DFT results

At the r²SCAN level, the (1 0 1) facet of Mn-Fe-Al compound MnFeAl₂ in I4/mmm (Mn termination above Al and, on the other side, Al termination above Fe) shows a mean surface excess energy per unit area of 2.08 J/m^2 and a mean surface stress (f_xx + f_yy)/2 (tension positive) of 2.0 N/m.